Calculated properties

Within MACE-MPA-0 (machine-learned potential), Fe5Co4Pd(101) surface (P4/m, #83) (10.4 Å film) is found to have a specific surface energy of 2.37 J/m^2.

Within DFT (PBEsol), double perovskite Ca2FeMoO6(010) surface (5.5 Å film) is found to have a specific surface energy of 1.02 J/m^2.

Within vdW-DF3-opt1, CsSnFBr2(010) surface (P21/m, #11) (6.6 Å film) (remark: doubtful: it includes the strain energy of another functional's geometry) is found to have a specific surface energy of 0.31 J/m^2.

Within r2SCAN+SOC, LaRh4Sn6(001) surface (I-42m, #121) (9.6 Å film) (remark: doubtful: it includes the strain energy of another functional's geometry) is found to have a specific surface energy of 1.04 J/m^2.

Within HSE06 hybrid DFT, the (010) surface of PdNi3 (C2/m) (6.4 Å film) (remark: doubtful: it includes the strain energy of another functional's geometry) is found to have a specific surface energy of 1.72 J/m^2.

Within DFT (PBEsol), TaV2N(010) surface (C2/m, #12) (4.4 Å film) is found to have a specific surface energy of 2.56 J/m^2.

Within HSE12s, Ru2Si(001) surface (C2/m, #12) (21.7 Å film) (remark: doubtful: it includes the strain energy of another functional's geometry) is found to have a specific surface energy of 2.44 J/m^2.

WMoGeSi3(010) surface (Cmcm, #63) (7.9 Å film) was studied in MACE-MPA-0 (machine-learned potential), where its specific surface energy equals 1.99 J/m^2.

A (010) slab of dimagnesium tricarbide (Mg2C3) (C2/m, #12) (9.3 Å film) was studied in r2SCAN meta-GGA, where its specific surface energy equals 0.77 J/m^2.

ScTeSe(010) surface (Cmcm, #63) (7.2 Å film) was studied in r2SCAN meta-GGA, where its specific surface energy equals 0.67 J/m^2.

Within PET-MAD-S 1.6 (machine-learned potential), the (100) surface of NaBaAgSnSe4 (I-4) (3.7 Å film) is found to have a specific surface energy of 0.29 J/m^2.

Within HSE12, BaCd2(110) surface (Imma, #74) (6.6 Å film) (remark: doubtful: it includes the strain energy of another functional's geometry) is found to have a specific surface energy of 0.60 J/m^2.